First-principles data

MgSe2 (100) (Pa-3) with a CaPtO3 (011) (Cmcm) overlayer was studied in r²SCAN+rVV10 with HSE06 band edges, where its valence offset (film less substrate) equals -0.734 eV and its conduction offset (film less substrate) equals -0.291 eV.
Within r²SCAN+rVV10, Im-3m Ta(110) on P-6m2 MoP(0001), fit 2 is found to have a work of separation of 5.45 J/m², a shortest distance across of 2.55 Å and a contact potential of 0.722 eV.
Within r²SCAN+rVV10 with HSE06 band edges, La2O2S (0001) (P-3m1) with a Cs2S3 (110) (Cmc21) overlayer is found to have a valence offset (film less substrate) of 0.833 eV and a conduction offset (film less substrate) of -0.833 eV.
SrF2 (111) (Fm-3m)/MgI2 (0001) (P-3m1) was studied in r²SCAN+rVV10, where its work of separation equals 0.231 J/m², its shortest distance across equals 3.63 Å and its interface dipole equals 0.200 eV.
Within r²SCAN+rVV10, LiI (100) (Fm-3m)/InGaO3 (11-20) (P63/mmc) is found to have a work of separation of 1.12 J/m², a shortest distance across of 1.90 Å and an interface dipole of 0.257 eV.
Within r²SCAN+rVV10 with HSE06 band edges, Pm-3n W(100) on P-31m CaSb2O6(10-12) (remark: this method failed a lab check: a barrier's change between two metals on one substrate) is found to have an electron barrier of 0.242 eV and a hole barrier of 4.56 eV.
a Nb4O5 (100) (P42/nmc)/BeS (110) (F-43m) Schottky contact was studied in r²SCAN+rVV10 with HSE06 band edges (remark: this method failed a lab check: a barrier's change between two metals on one substrate), where its electron barrier equals 2.41 eV and its hole barrier equals 1.67 eV.
Within DFT-HSE06, In2TeO6 (P321) is found to have a computed band gap of 3.16 eV.
Within r²SCAN+rVV10, Pd2Si (10-10) (P-62m)/CuBS2 (110) (I-42d) is found to have a shortest distance across of 2.15 Å and an interface dipole of -0.0767 eV.
Within HSE06+SOC, Si0.34375Ge0.65625/Si on Si(001) is found to have an electron barrier from the first layer into the second of -0.234 eV, a hole barrier from the first layer into the second of 0.688 eV, a computed first layer's gap of 0.668 eV and a computed second layer's gap of 1.12 eV.
Within r²SCAN+rVV10, F-43m InP(111)B on R-3m TlBiS2(0001) is found to have a work of separation of 0.754 J/m², a shortest distance across of 2.76 Å and an interface dipole of 0.918 eV.
Within r²SCAN+rVV10, BaS (100) (Fm-3m)/SiC (110) (F-43m) is found to have a work of separation of 1.22 J/m², a shortest distance across of 2.45 Å and an interface dipole of -2.75 eV.
In2CdGeN4 (I-42m) was studied in an estimate of the branch point (r²SCAN), where its height of the branch point above the valence-band top equals 1.44 eV.
an In0.1875Ga0.8125As0.5625P0.4375/In0.3125Ga0.6875As0.125P0.875 heterostructure on a (001) GaAs substrate was studied in HSE06+SOC, where its electron barrier from the first layer into the second equals 0.133 eV, its hole barrier from the first layer into the second equals 0.187 eV, its computed first layer's gap equals 1.52 eV and its computed second layer's gap equals 1.84 eV.
Within r²SCAN+rVV10 with HSE06 band edges, BiNbO4 (010) (Pnna) with a CaCO3 (10-11) (R-3c) overlayer, fit 2 is found to have a valence offset (film less substrate) of -0.536 eV and a conduction offset (film less substrate) of 2.46 eV.
Within r²SCAN+rVV10 with HSE06 band edges, RbLuSe2 (10-14) (R-3m) with a RbHoSe2 (10-14) (R-3m) overlayer (remark: 4f levels left out) is found to have a valence offset (film less substrate) of -0.0403 eV and a conduction offset (film less substrate) of -0.131 eV.